Simulation summary

## monoclinic Br2H (P21/c, No. 14)
HSE06 results
calculated least direct gap: 3.52 eV

## trigonal Al2CdLi2Te5 (P3m1, No. 156)
HSEsol results
volume: 28.3 Å³ per atom